We ran binary-encounter-Bethe (BEB) theory on Hartree-Fock orbitals with an ωB97M-V threshold on gaseous InOI (name: iodooxoindium) (remark: not checked against measurements) and found that its maximum total electron ionization cross section σ_max is 10.6 Å² and its electron energy at the ionization cross section maximum is 71 eV.